Calculated properties

Within r²SCAN+rVV10, acetic acid adsorbed on fluorinated hexagonal La2O3(0001), with 15.0 F per nm² (molecularly adsorbed at 0.83 per nm²) (remark: one of several forms of this termination; the surface is metastable, as it has a lower form) is found to have a shortest bond from adsorbate O to surface La of 2.52 Å, a shortest hydrogen bond (O-H···F, from the adsorbate's H to the acceptor) of 1.58 Å, a largest change in C-O bond length on adsorption of -0.045 Å, a largest change in O-H bond length on adsorption of 0.029 Å and a largest change in C-C bond length on adsorption of -0.005 Å.